## interstitial H near the interface of amorphous Al2O3 on SnO(001), 0.2 Å deep on the SnO side of interface 1, q = +1 bonds to 1 O, q = -1 bonds to 1 Sn
TASK results
remark: one site in one model; one charge is only metastable; the same calculation in HSE06 missed its lab check
transition level above valence band of SnO (+1/0): 1.30 eV
transition level above valence band of SnO (0/-1): -0.74 eV